Simulation summary

| Crystal | Space group | System | Theory | Result |
|---|---|---|---|---|
| W2MoGeSi5 | Cm | +0.75% biaxial strain parallel to (001) | PBE | longest Si–neighbour distance in the first coordination sphere 2.723 Å; ε⊥ (normal to the (001) plane) -0.266 % |
| HfRuTiN3 | Imm2 | - | SevenNet-0 (machine-learned potential) | GH 53.99 GPa; E_VRH 150.3 GPa; Poisson's ratio from the Hill-averaged bulk and shear moduli 0.392; polycrystalline longitudinal elastic wave velocity vl 5.700 km/s; polycrystalline transverse sound velocity 2.402 km/s; ΘD (elastic) 364.4 K |